Simulation summary

Task: estimate the r2SCAN+SOC result for BrCl2Cs2I3Pb2 (space group Amm2) (remark: doubtful: the cell and its end members may not have kept one structure).
Answer: energy relative to the composition-weighted average of Cs2Pb2Cl5Br and Cs2Pb2I5Br in their Amm2 forms 7.785 meV atom⁻¹